DFT results

Calculations on the reaction Zn(C2H5)2(g) + MoO2Cl2(g) → Mo(s) + ZnCl2(g) + C2H6(g) + 2 CO(g) + 2 H2(g) with r²SCAN+rVV10//rev-vdW-DF2 (remark: this method missed its lab check, putting depositions too far uphill) yield an electronic reaction energy of 2.31 eV, a reaction free energy with each gas at 1 bar (200 °C) of -0.57 eV, a reaction free energy with each gas at 1 bar (300 °C) of -1.07 eV and a reaction free energy with each gas at 1 bar (400 °C) of -1.57 eV. Calculations on the reaction Rh(EtCp)(chd)(g) + 2 HCHO(g) → Rh(s) + C6H6(g) + 7/2 C2H2(g) + 2 CO(g) + 4 H2(g) (chd: 1,3-cyclohexadiene) with r²SCAN+rVV10//rev-vdW-DF2 (remark: this method missed its lab check, putting depositions too far uphill) yield an electronic reaction energy of 9.98 eV, a reaction free energy with each gas at 1 bar (200 °C) of 3.66 eV, a reaction free energy with each gas at 1 bar (300 °C) of 2.57 eV and a reaction free energy with each gas at 1 bar (400 °C) of 1.48 eV. Calculations on the reaction Ru(CH2CHCH2)2(cod)(g) + 14 HCOOH(g) → Ru(s) + 28 CO(g) + 25 H2(g) (cod: 1,5-cyclooctadiene) with r²SCAN+rVV10//rev-vdW-DF2 (remark: this method missed its lab check, putting depositions too far uphill) yield an electronic reaction energy of 38.19 eV, a reaction free energy with each gas at 1 bar (200 °C) of 6.35 eV, a reaction free energy with each gas at 1 bar (300 °C) of 1.05 eV and a reaction free energy with each gas at 1 bar (400 °C) of -4.28 eV. Calculations on the reaction Ir(MeCp)(chd)(g) + 63/2 N2O(g) → Ir(s) + 12 CO2(g) + 63/2 N2(g) + 15/2 H2O(g) (chd: 1,3-cyclohexadiene) with rev-vdW-DF2 (remark: this method missed its lab check, putting depositions too far uphill) yield an electronic reaction energy of -74.89 eV, a reaction free energy with each gas at 1 bar (200 °C) of -89.63 eV, a reaction free energy with each gas at 1 bar (300 °C) of -92.41 eV and a reaction free energy with each gas at 1 bar (400 °C) of -95.25 eV.